Simulation summary

crystal & space group & case & method & density of states within about 0.4 eV of the Fermi level [states/eV per atom] \\
\hline
SrIrZnSn & R3m & In substituting for Sn, 1 in 8 & r²SCAN+rVV10 & 0.432 \\